Computed values

crystal  symmetry  functional  V/N [Å³ per atom]
Ba2NiAgN  P4/mmm, tetragonal  PBEsol  23